Computed values

We ran G0W0 with spin-orbit coupling on TiNbSbO6 (Pna21) and found that its calculated band-gap energy is 3.5 eV.
When Tb2RuAl4Si2 (0 0 1) (No. 139) is calculated with r²SCAN, the electron work function is 2.9 eV.
We ran r²SCAN+rVV10 on Sr4SnN4 (-1 1 3) (No. 2) and found that its ionization potential is 2.7 eV.
When RuIr2 (01-11) (No. 164) is calculated with r²SCAN, the electron work function is 5.4 eV.
We ran r²SCAN+rVV10 on Bi4GeSe4 (P-3m1) and found that its surface energy γ of the lowest-energy face in its most stable termination is 0.27 J/m2.
When LaNiZn (No. 189) is calculated with r²SCAN, the shear modulus μ is 24 GPa and the Young's modulus of elasticity is 65 GPa.
When MnPd7Ge2 (1 0 2) (No. 139) is calculated with r²SCAN, the E_surf is 1.4 J/m2.
When BiSb3Te6 (R3m) is calculated with HSE06+D3, the net magnetic moment μ is 0.0 μ_B/atom.
When Ta4NbC4 (No. 87) is calculated with r²SCAN, the K0 is 282 GPa.
We ran r²SCAN+rVV10 on CdZn2O3 (No. 36) and found that its volume per atom is 13 A^3/atom.
When trirutile cobalt(II) antimonate is calculated with r²SCAN, the area fraction of {001} facets in the Wulff shape is 5 %.
When Zr7Pt10 (0 2 1) (No. 64) is calculated with r²SCAN, the E_surf is 1.9 J/m2.